Q: What does rev-vdW-DF2 give for Al(N(CH3)2)2(acac)/Al3Sc(111) (Al/Sc-terminated) (acac: acetylacetonate)?
A: The longest Al-O bond length within the adsorbate is 1.83 Å, the longest C-O bond length within the adsorbate is 1.46 Å, the longest Al-N bond length within the adsorbate is 1.89 Å and the longest C-N bond length within the adsorbate is 1.49 Å.